[harmonic transition-state theory on optB88-vdW//rev-vdW-DF2] reaction Al(EtCp)I* → Al(EtCp)* + I* on Al/Ni-terminated NiAl(110) (remark: the same calculation in rev-vdW-DF2 missed its lab check on barriers; no saddle was found on the path): log10 of the reverse rate coefficient in s⁻¹ per surface site at 300 °C, for unit coverages of the reacting species = 9.8
[harmonic transition-state theory on RPBE//rev-vdW-DF2] the reaction MoOCl4* → MoOCl3* + Cl* on Mo(110) precovered with 5.3 O per nm², 1.12 nm² cell (remark: it may split as it lands; the layer rearranges into a higher form than its reference, and a lower one may exist): log10 of the reverse rate coefficient in s⁻¹ per surface site at 300 °C, for unit coverages of the reacting species = 6.5
[harmonic transition-state theory on optB88-vdW//rev-vdW-DF2] surface reaction Al(C2H5)3(ads) + RuF5(ads) → Al(C2H5)3F(ads) + RuF4(ads) on Al-terminated RuAl(100) (remark: the same calculation in rev-vdW-DF2 missed its lab check on barriers; only an estimate, as no saddle converged; further bonds break past the saddle): log10 of the reverse rate coefficient in s⁻¹ per surface site at 300 °C, for unit coverages of the reacting species = -8.1
[harmonic transition-state theory on optB88-vdW//rev-vdW-DF2] the reaction CN* → C* + N* on Cu(111) (remark: the same calculation in rev-vdW-DF2 missed its lab check on barriers; the surface itself rearranges; a lower minimum than the products' lies just after the saddle): log10 of the reverse rate coefficient in s⁻¹ per surface site at 300 °C, for unit coverages of the reacting species = 8.9
[harmonic transition-state theory on optB88-vdW//rev-vdW-DF2] the reaction Ti(CH3CH(CH3)O)4* → Ti(CH3CH(CH3)O)3(CH3C(CH3)O)* + H* on Al-terminated Al3Ti(110) (remark: the same calculation in rev-vdW-DF2 missed its lab check on barriers; a lower minimum than the products' lies just after the saddle): log10 of the reverse rate coefficient in s⁻¹ per surface site at 300 °C, for unit coverages of the reacting species = 3.2
[harmonic transition-state theory on RPBE//rev-vdW-DF2] reaction Al(hfac)(CH3)2* → Al(CH3)2* + hfac* on Ru(0001), hfac: hexafluoroacetylacetonate (remark: only an estimate, as no saddle converged; further bonds break past the saddle): log10 of the reverse rate coefficient in s⁻¹ per surface site at 300 °C, for unit coverages of the reacting species = 9.3, reactive sticking coefficient at 300 °C (log10) = -15.5
[harmonic transition-state theory on RPBE//rev-vdW-DF2] Cl loss from SiCl3CH3* to give SiCl2CH3* and Cl* on Si-terminated C49-TiSi2(021) (a axis shortest, b axis longest): log10 of the reverse rate coefficient in s⁻¹ per surface site at 300 °C, for unit coverages of the reacting species = -2.9, reactive sticking coefficient at 300 °C (log10) = -17.3
[harmonic transition-state theory on optB88-vdW//rev-vdW-DF2] the reaction CN* → C* + N* on Si-terminated hexagonal MoSi2(10-11) (remark: the same calculation in rev-vdW-DF2 missed its lab check on barriers; a much lower path may exist): log10 of the reverse rate coefficient in s⁻¹ per surface site at 300 °C, for unit coverages of the reacting species = -4.5
[harmonic transition-state theory on r2SCAN+rVV10//rev-vdW-DF2] reaction NbH3Cp2* → NbH3(Cp)* + (Cp)* on Si-terminated NbSi2(10-12) (remark: the same calculation in rev-vdW-DF2 missed its lab check on barriers; the surface itself rearranges): log10 of the reverse rate coefficient in s⁻¹ per surface site at 300 °C, for unit coverages of the reacting species = -5.1
[harmonic transition-state theory on rev-vdW-DF2] the reaction Mo(NH3)Cl3* → MoCl3* + NH3* on Mo/N-terminated β-Mo2N(001) (remark: this method missed its lab check on barriers; the program warned about an electronic state; the barrier may be far too high, as the path may not begin at the reactant's lowest pose): log10 of the reverse rate coefficient in s⁻¹ per surface site at 300 °C, for unit coverages of the reacting species = 6.5
[harmonic transition-state theory on RPBE//rev-vdW-DF2] SiCl2F2_ads → SiCl2F_ads + F_ads on silicon-terminated tetragonal WSi2(112): log10 of the reverse rate coefficient in s⁻¹ per surface site at 300 °C, for unit coverages of the reacting species = -9.9, reactive sticking coefficient at 300 °C (log10) = -18.2
[harmonic transition-state theory on optB88-vdW//rev-vdW-DF2] the reaction Cu(CH3N(CH3)CH2C(CH3)O)(dmap)* → Cu(dmap)* + CH3N(CH3)CH2C(CH3)O* on Al-terminated θ-CuAl2(001), dmap: 1-dimethylamino-2-propoxide (remark: the same calculation in rev-vdW-DF2 missed its lab check on barriers; an earlier saddle may be higher): log10 of the reverse rate coefficient in s⁻¹ per surface site at 300 °C, for unit coverages of the reacting species = 0.7
[harmonic transition-state theory on RPBE//rev-vdW-DF2] the reaction SiI3OC(CH3)(CHC(CH3)(O))* → SiI2OC(CH3)(CHC(CH3)(O))* + I* on Co/Si-terminated CoSi(100) (remark: an adsorbate has partly split): log10 of the reverse rate coefficient in s⁻¹ per surface site at 300 °C, for unit coverages of the reacting species = -2.8
[harmonic transition-state theory on RPBE//rev-vdW-DF2] the reaction AlHF* → AlF* + H* on Ir(111) (remark: no saddle was found on the path): log10 of the reverse rate coefficient in s⁻¹ per surface site at 300 °C, for unit coverages of the reacting species = 12.5
[harmonic transition-state theory on r2SCAN+rVV10//rev-vdW-DF2] bond-breaking step O3* → O2* + O* on oxygen-precovered rhodium (111), 6.0 O nm⁻², 1.01 nm² cell (remark: the same calculation in rev-vdW-DF2 missed its lab check on clean surfaces' barriers; the slab's lower magnetic state isn't used): log10 of the reverse rate coefficient in s⁻¹ per surface site at 300 °C, for unit coverages of the reacting species = -7.1, log10 of the reactive uptake coefficient at 300 °C, excluding site blocking by the layer = 0.0
[harmonic transition-state theory on RPBE//rev-vdW-DF2] SiCl3OCH3* → SiCl2OCH3* + Cl* on the Si-terminated TaSi2(10-12) surface: log10 of the reverse rate coefficient in s⁻¹ per surface site at 300 °C, for unit coverages of the reacting species = -0.8, reactive sticking coefficient at 300 °C (log10) = -13.8
[harmonic transition-state theory on RPBE//rev-vdW-DF2] surface reaction SiN(CH3)2* → N(CH3)2* + Si* on the Ni-terminated δ-Ni2Si(100) surface (axes b < a < c) (remark: the surface itself rearranges): log10 of the reverse rate coefficient in s⁻¹ per surface site at 300 °C, for unit coverages of the reacting species = 5.7
[harmonic transition-state theory on rev-vdW-DF2] decomposition of adsorbed Zn(C2H5)Cl to adsorbed ZnCl and adsorbed C2H5 on the Co(0001) surface (remark: this method missed its lab check on barriers; only an estimate, as no saddle converged; a reactant or product has no intact minimum): log10 of the reverse rate coefficient in s⁻¹ per surface site at 300 °C, for unit coverages of the reacting species = 5.4
[harmonic transition-state theory on r2SCAN+rVV10//rev-vdW-DF2] elementary step AlH(CH3)* → Al(CH3)* + H* at the Al/Ir-terminated (110) surface of IrAl (remark: the same calculation in rev-vdW-DF2 missed its lab check on barriers): log10 of the reverse rate coefficient in s⁻¹ per surface site at 300 °C, for unit coverages of the reacting species = 11.1
[harmonic transition-state theory on r2SCAN+rVV10//rev-vdW-DF2] the reaction CH3CH2OH* + F* → CH3CH2O* + HF* on W(110) (remark: the same calculation in rev-vdW-DF2 missed its lab check on barriers): log10 of the reverse rate coefficient in s⁻¹ per surface site at 300 °C, for unit coverages of the reacting species = 9.9
[harmonic transition-state theory on rev-vdW-DF2] reaction CoCp(CO)2* → Co(cyclo[CCHCHCHCH])(CO)2* + H* on Al/Co-terminated CoAl(110) (remark: this method missed its lab check on barriers; it probably has a faster way to split): log10 of the reverse rate coefficient in s⁻¹ per surface site at 300 °C, for unit coverages of the reacting species = 7.0, reactive sticking coefficient at 300 °C (log10) = 0.0
[harmonic transition-state theory on RPBE//rev-vdW-DF2] reaction chd* → cyclo[CH2CHCHCHCHCH]* + H* on Si-terminated TiSi(210) (axes b < c < a), chd: 1,3-cyclohexadiene: log10 of the reverse rate coefficient in s⁻¹ per surface site at 300 °C, for unit coverages of the reacting species = 10.8, reactive sticking coefficient at 300 °C (log10) = -12.6
[harmonic transition-state theory on rev-vdW-DF2] SiC(ads) → C(ads) + Si(ads) on Al3Sc(111) with Al/Sc termination (remark: this method missed its lab check on barriers; an adsorbed atom has sunk below the surface): log10 of the reverse rate coefficient in s⁻¹ per surface site at 300 °C, for unit coverages of the reacting species = 0.2
[harmonic transition-state theory on rev-vdW-DF2] decomposition of adsorbed SiI2OCH(CH2N(CH3)2)(CH3) to adsorbed dmap and adsorbed SiI2 on the Ni/Si-terminated (111) surface of NiSi, dmap: 1-dimethylamino-2-propoxide (remark: this method missed its lab check on barriers; the surface itself rearranges; a bond is so stretched that an adsorbate may be little more than its pieces): log10 of the reverse rate coefficient in s⁻¹ per surface site at 300 °C, for unit coverages of the reacting species = 3.6